Simulation summary

Task: estimate the r2SCAN+U+rVV10 result for Ag2Mn3Br8 [R-3m, No. 166].
Answer: average net Bader charge per Ag atom 0.55 e, average net Bader charge per Mn atom 1.35 e and average net Bader charge per Br atom -0.65 e

Task: estimate the DFT-r2SCAN result for Pt3Cu2Zn4 [C2/m, No. 12].
Answer: average net Bader charge per Pt atom -0.81 e, average net Bader charge per Cu atom 0.21 e and average net Bader charge per Zn atom 0.50 e